{"compound": "an isolated pair of neutral N and Tc atoms", "system": "lowest electronic state found, the interaction energy over the bare nuclei's repulsion", "method": "scalar-relativistic r2SCAN", "remark": "not checked against measurements; r2SCAN's free Tc atom has a configuration that isn't the lowest in CCSD(T)", "screening function χ at an internuclear separation of 1.3 Å": -0.000278, "screening function χ at an internuclear separation of 1.4 Å": -0.00118}
{"compound": "Chevrel phase CaMo₆S₈", "system": "r2SCAN structure", "method": "r2SCAN+SOC + Boltzmann transport with a constant mean free path", "remark": "the same calculation in r2SCAN missed its lab check", "1/(e·abs(mean RH)) at 295 K [×10²² cm⁻³]": 0.982, "Hall-effect mobility at 295 K per nm of carrier mean free path [cm²/(V s)]": 1.72}
{"compound": "gaseous WClBr⁻", "system": "sextet, anion of: bromochlorotungsten", "method": "B2GP-PLYP-D3(BJ)//ωB97X-D3(BJ)", "remark": "a ground state's spin is unsure; the ion may have a lower form", "E_elec(S = 3/2) − E_elec(S = 5/2) [eV]": 0.09}
{"compound": "HfBr⁺ → Hf⁺ + Br in the gas phase", "method": "ωB97M-V//ωB97X-D3(BJ)", "remark": "not checked against measurements; includes a large, rough spin-orbit shift; spin-contaminated; an atom's spin-orbit lowering may be too small", "dissociation energy D_0 [eV]": 3.79}
{"compound": "thermal ALD of TiAl on Al-terminated γ-TiAl(110) from TiCl4, then AlH3(N(CH3)3)", "system": "doses: 10 Pa for 2 s then 100 Pa for 10 s, with 5 s purges", "method": "a mean-field microkinetic model on optB88-vdW//rev-vdW-DF2 (worse than guessing on published processes)", "remark": "this model missed its lab check; some by-products' volatility is assumed; saturation is unsure, as dense layers rebuild the surface; self-limited growth, off the film's composition, with solid TiH2 favoured", "net growth per cycle (GPC) of Al at 200 °C [atoms/nm²]": 2.5, "net growth per cycle (GPC) of Ti at 200 °C [atoms/nm²]": 1.2}
{"compound": "ordered Ga₀.₁₂₅Al₀.₈₇₅N", "space_group": "Cm", "system": "N-site Si, an ordered alloy, on the 2a site with 3 Al + 1 Ga neighbours at a mean 1.91 Å", "method": "DD-RSH-CAM", "remark": "this method missed its lab check on levels", "zero-phonon line energy E_ZPL for capture of an electron by the defect with charge 0 [eV]": 2.68, "reorganisation energy λ for electron capture by a centre of charge 0 [eV]": 0.66, "mean energy of the phonons coupled to electron capture by a center of charge 0 [meV]": 80, "S (Huang–Rhys, lower bound) for e⁻ capture at q = 0": 8.3, "classical barrier height Eb for radiationless electron capture at defect charge 0 [eV]": 1.55, "Eem (radiative e⁻ capture, initial charge 0) [eV]": 2.02}
{"compound": "CH3CH2OH adsorbed on Ru(0001)", "method": "RPBE//rev-vdW-DF2", "remark": "the same calculation in rev-vdW-DF2 missed its lab check", "binding energy to the surface (negative if bound) [eV]": -0.03, "formation energy relative to CH₄(g), H₂O(g) and H₂(g) [eV]": 1.90}
{"compound": "gas-phase reaction MoOF4 + B(OH)(OSiH3)2 → MoO(OB(OSiH3)2)F3 + HF", "system": "second reactant: a molecular model of boron's hydroxyl; surface modeled: silica", "method": "PBE0-D3(BJ)//ωB97X-D3(BJ)", "remark": "not checked against measurements", "Δ‡H at 298 K (singlet PES, referenced to separated reactants) [kJ mol⁻¹]": 26.6}
{"compound": "Ta(110) with adsorbed H₂O and no other surface species or termination layer", "system": "coverage 0.81 per nm², reacted: split into OH (on Ta) and H (on Ta), 1 O-H bond opened", "method": "RPBE", "remark": "the same calculation in r2SCAN+rVV10 missed its lab check; other products may be lower", "reactive adsorption energy from the gas (negative if exothermic) [eV]": -2.45}
{"compound": "fully passivated Ge(100)-2×1 with one OH on each dimer atom along one side of the row and one H on each along the other", "system": "band of the O-H stretch of OH bonded to Ge (4 modes per cell) at the reacting site before the step O-H* + SiMe3(NMe2) → O-SiMe3* + HNMe2, 1.3 nm² cell", "method": "rev-vdW-DF2", "remark": "not checked against measurements", "infrared band strength per cell for out-of-plane polarisation [km/mol]": 60}
{"compound": "the aqueous half-reaction [AsO3(OH)]²⁻ + 2 H⁺ + 2 e⁻ ⇌ [AsO2(OH)]²⁻ + H2O", "method": "ωB97M-V/SMD//B3LYP-D4 with 12 explicit outer waters", "remark": "the method's mean absolute error on like measurements is 0.19 V", "standard half-cell reduction potential versus SHE [V]": 0.10}
{"compound": "GaN", "system": "Ga-site B neighboring a Ga vacancy, net spin 2 μB at charge +1 and 3 μB at charge 0", "method": "HISS", "remark": "the same atoms are lower as another defect; may be a broken-symmetry spin state; the spin is unsure; such values missed their lab check", "emission FWHM at 0 K for electron capture in charge state +1 [eV]": 0.32, "FWHM at 0 K of the luminescence from hole capture by a centre of charge 0 [eV]": 0.43}
{"compound": "interstitial H in amorphous InGaZnO4 of low density (5.24 g/cm³)", "system": "168-atom sample no. 4", "method": "HISS + transition-state theory with r2SCAN prefactors", "remark": "a learned potential made the glass; the activation energy is too high, to judge by measurements; the highest saddle's energy is only estimated", "log10 of the defect diffusion coefficient in cm²/s at 100 °C, with the Fermi level at the CBM and trapping at charge -1": -20.7, "log10 of the defect diffusion coefficient in cm²/s at 200 °C, with the Fermi level at the CBM and trapping at charge -1": -17.0, "log10 of the defect diffusion coefficient in cm²/s at 300 °C, with the Fermi level at the CBM and trapping at charge -1": -14.5, "log10 of the defect diffusion coefficient in cm²/s at 400 °C, with the Fermi level at the CBM and trapping at charge -1": -12.8}
{"compound": "D022 Al₃Ti", "space_group": "I4/mmm", "system": "D022 structure", "experimental value": "a = 3.846, c = 8.607 Å", "method": "RPBE", "cell parameter a [Å]": 3.8746, "c lattice constant [Å]": 8.6757}
{"compound": "wet-etch step in which HCl in water breaks the Ge-O bond of the GeO₂ cluster model Ge(OGeH₃)(OH)₂-OGeH₃", "system": "3 further explicit waters, etchant at 1 mol/L, its parts already together, associative path", "method": "ωB97M-V/SMD//B3LYP-D4", "remark": "this method missed its lab check", "ΔG‡(25 °C, largest rise from reactants or any earlier minimum) [kJ mol⁻¹]": 19.6, "log10 of the Eyring rate constant per bond (s⁻¹) at 25 °C and 1 M preassociated etchant": 9.4}
{"compound": "charge-compensated La-doped tetragonal Hf₀.₅Zr₀.₅O₂ (P42/nmc) with La on 6.25% of cation sites and vacancies on 1.56% of O sites", "system": "clamped to the polar phase's (111) plane at +1% biaxial strain, in its own lowest orientation, one quasi-random Hf15Zr15La2O63 cell", "method": "r2SCAN+rVV10", "remark": "not checked against measurements; the tetragonal cell is distorted, and is tetragonal only on average", "⟨ε∞⟩": 4.85}
{"compound": "HCOOH adsorbed on Si(100)-(2×1), with one OH and one H on each dimer, and every OH on the same side of the row", "system": "coverage 0.85 per nm², reacted: 1 of its O on 1 Si, its C on 1 Si, inserted into a surface bond, and in the surface 1 Si-Si bond opened", "method": "ωB97M-V//r2SCAN+rVV10", "remark": "not checked against measurements; other products may be lower", "reactive adsorption energy from the gas (negative if exothermic) [eV]": -1.19}
{"compound": "OH-terminated amorphous HfO₂ (6.7 OH nm⁻²)", "system": "reaction Hf(NO3)4 → Hf(NO3)3* + NO3*, 1.19 nm² cell, gas at 10 Pa", "method": "transition-state theory on HSE06-D3(BJ)//r2SCAN+rVV10", "remark": "r2SCAN+rVV10 missed its lab check on sticking probabilities; a higher saddle may lie on the way; a lower, reacted state exists; one patch of a glass that a learned potential made", "Arrhenius activation energy referenced to the adsorbed state at 250 °C [eV]": 0.20, "log10 of the rate constant from the adsorbed state in s⁻¹ at 250 °C": 11.9, "common logarithm of the rate coefficient for the reverse process (per second) at 250 °C": 8.4, "base-10 logarithm of the per-site forward rate in s⁻¹ at 250 °C, assuming no reverse reaction": 4.0}
{"compound": "gas-phase dissociation Te(tBu)F⁻ → Te(tBu)⁻ + F", "method": "ωB97M-V//ωB97X-D3(BJ)", "remark": "not checked against measurements", "dissociation energy D_0 [eV]": 2.85}
{"compound": "CCHCH₂CHCCCH₂CO(ads) on Ir(111)", "method": "RPBE//rev-vdW-DF2", "remark": "the same calculation in rev-vdW-DF2 missed its lab check", "formation energy relative to CH₄(g), H₂O(g) and H₂(g) [eV]": 10.16}
{"compound": "pristine aluminum (111) substrate", "system": "Cl atom (bonded to Hf, and to Al of the surface; one of 2 alike) of intact adsorbed HfCl4, coverage 0.91 per nm²", "method": "RPBE ΔSCF on r2SCAN+rVV10 geometries", "remark": "its lab check passed, but had no case like this", "Cl 2p3/2 XPS peak position on a Fermi-referenced binding-energy scale calibrated with one measured line [eV]": 199.02}
{"compound": "the gas-phase ion-pair formation e⁻ + WCl5(SMe2) → WCl5⁻ + Me2S⁺ + e⁻", "method": "PBE0-D3(BJ)//ωB97X-D3(BJ)", "remark": "not checked against measurements", "thermochemical reaction threshold ΔE(0 K) [eV]": 6.17}
{"compound": "single Sc adatom on suspended graphene containing a H-passivated divacancy, one H on each of its 4 edge atoms", "system": "where it lands", "method": "r2SCAN+rVV10", "remark": "this method missed its lab check", "distance from the sheet's mid-plane [Å]": 1.04}
{"compound": "pristine copper (100) substrate", "system": "surface Cu atom (bonded to H and 8 Cu, and to Si of the adsorbate; 0.1 Å above the adsorbate-free surface's top heavy atom; Cu-Cu 2.47 to 2.68 Å, Cu-adsorbate Si 2.38 Å; one of 2 alike) beside reacted SiH4 (split into SiH2 (on Cu) and 2 × H (on Cu)), coverage 0.99 per nm²", "method": "PBEsol ΔSCF on r2SCAN+rVV10 geometries", "remark": "its lab check passed, but had no case like this; other products may be lower", "Cu 2p3/2 XPS peak position on a Fermi-referenced binding-energy scale calibrated with one measured line [eV]": 933.09, "Cu 2p3/2 core-level shift with respect to the substrate line [eV]": 0.28}